Crystal, Symmetry, Theory, Number of interstitial electrons per formula unit
As3Ba3Sr2, "P6_3/mcm, #193", r2SCAN+rVV10, 0.30
Ba6Ge2O, "P2_1/c, #14", r2SCAN, 0.54
HoMgSn, "I4/mmm, #139", r2SCAN, 0.05
La3Rh6Sb2, Im-3m, r2SCAN, 0.05